First-principles data

BaPbHf<sub>2</sub>O<sub>6</sub> [Imm2, #44]
functional: r2SCAN
effective mass of electrons: 0.42 m₀

Sr<sub>2</sub>Ag [Pnnm, #58], at p = 1 GPa
functional: AM05
V/N: 39.0 Å³ per atom